Simulation summary

r2SCAN+rVV10//rev-vdW-DF2 gives AlBrCl2(ads) → AlCl2(ads) + Br(ads) on Al-terminated Al3Ta(110) (remark: this method puts whole depositions too far uphill) a reaction energy relative to isolated adsorbed species, without coadsorbate interactions of 0.48 eV.

harmonic transition-state theory on optB88-vdW//rev-vdW-DF2 gives the CNC(CH2)NC* fragmentation step giving CH2CNC* + CN* on a CoSi(100) slab with an Co/Si mixed termination (remark: the same calculation in rev-vdW-DF2 missed its lab check on barriers) a log10 of the forward rate constant in s⁻¹ at 200 °C of 0.9, a log10 of the forward rate constant in s⁻¹ at 300 °C of 2.9, a log10 of the forward rate constant in s⁻¹ at 400 °C of 4.3 and a log₁₀(k_−1/s⁻¹), reverse step, per site with θ = 1 for each reacting adsorbate, T = 300 °C of 2.3.

r2SCAN+rVV10 gives O-deficient, Sm-doped monoclinic HfO2 (P21/c), 12.5% of cation sites holding Sm and 3.12% of O sites empty for charge neutrality (fully relaxed Hf28Sm4O62 supercell, one special quasi-random structure) an average Bader charge of Sm of 2.20 e, an average Bader charge of Hf of 2.71 e and an average Bader charge of O of -1.37 e.

r2SCAN+rVV10 gives a single Pt atom on freestanding graphene with a double vacancy (where the adatom comes to rest) (remark: this method missed its lab check) an out-of-plane distance from the center plane of the sheet of 0.51 Å.

RPBE//r2SCAN+rVV10 predicts that α-cristobalite SiO2(101) with 4.9 single silanols per nm², in which 0.6 OH per nm² have been replaced by Cl (in-plane supercell area: 1.63 nm2) has a vacuum potential energy step change from the unmodified surface, relative to the deep-slab potential of 0.08 eV.

optB88-vdW//rev-vdW-DF2 predicts that the (10-11) surface of pentatitanium trisilicide (Ti5Si3) (P6_3/mcm, #193) (outer planes as cut: TiSi/Ti/Si/Ti2 at depths of 0.0/0.3/0.4/1.0 Å) (remark: not checked against measurements) has a surface energy (at mid-range chemical potentials) of 2.40 J m-2.

scalar-relativistic r2SCAN gives an isolated system of one neutral magnesium atom and one neutral technetium atom (putative electronic ground state) a ΔE from the lowest to the next-lowest electronic configuration found at R = 2.2 Å of 0.07 eV and a ΔE from the lowest to the next-lowest electronic configuration found at R = 2.4 Å of 0.37 eV.

r2SCAN+rVV10 gives tungsten cluster containing 6 atoms, supported on copper(111) (most stable of the structures adsorbed flat) a smallest W-W separation within the cluster of 2.28 Å, a minimum distance to surface Cu atoms of 2.53 Å, a total Bader charge of the cluster of 0.96 e, a cluster-projected net spin moment, Hirshfeld scheme of 0.1 μB and a cluster–support adhesion energy, E_adh (gas-phase cluster fixed in the adsorbed geometry as reference, positive for binding) of 13.87 eV.

r2SCAN+rVV10 gives a shorted capacitor of wurtzite ZnO (0001) between Si-ended CoSi2(111) electrodes (8 cation planes thick, fluorite-type CoSi2 strained to fit the film, abrupt single-domain model, planes counted from the interface that the polarization points away from) (remark: not checked against measurements; an electrode reconstructed) an out-of-plane polar cation–anion displacement δz in cation plane 1 of 0.69 Å, an out-of-plane polar cation–anion displacement δz in cation plane 2 of 0.68 Å, an out-of-plane polar cation–anion displacement δz in cation plane 3 of 0.66 Å, an out-of-plane polar cation–anion displacement δz in cation plane 4 of 0.65 Å, an out-of-plane polar cation–anion displacement δz in cation plane 5 of 0.64 Å and an out-of-plane polar cation–anion displacement δz in cation plane 6 of 0.64 Å.

B3LYP-D4/C-PCM gives the transition state in the aqueous cleavage of the Si-H bond of Si(SiH3)3-H (a cluster model of silicon) by H3PO4 (3 further explicit waters, etchant at 1 mol/L, direct path with no adduct; at this point: Si-O forms, Si-H breaks and 2 H transfers) a Si–H(leaving group) distance of 1.762 Å, a magnitude of the imaginary wavenumber of 654 cm⁻¹, an incipient Si–O bond length of 1.874 Å and an angle θ between the incipient bond and the bond to the leaving group (LG) of 177 degrees.

r2SCAN predicts that O-deficient site (V_O) with added F close to the a-HfO2/a-In2O3 interface (2.0 Å from interface 1 on the amorphous HfO2 side) (remark: one site in one model; a lower structure may be missing; not checked against measurements) has an EB, positive when bound, relative to interstitial F 5.1 Å deep in amorphous HfO2, EF = E_VBM of amorphous In2O3 of 2.22 eV, a binding energy relative to interstitial F 5.1 Å into amorphous HfO2, bound positive, midgap Fermi level of amorphous In2O3 of 2.22 eV and an Eb(F) referenced to F interstitial 5.1 Å inside a-HfO2, bound > 0, EF = EC of a-In2O3 of 2.22 eV.

r2SCAN + T-matrix and Boltzmann transport predicts that C_Sb in cubic aluminum antimonide (q = -1, n_def = 1 × 10²⁰ cm⁻³, no scattering by free carriers) (remark: this method missed its lab check on dopants that give free carriers) has a lattice thermal conductivity κL at room temperature in the mass-only approximation for defect scattering of 31.9 W m-1 K-1.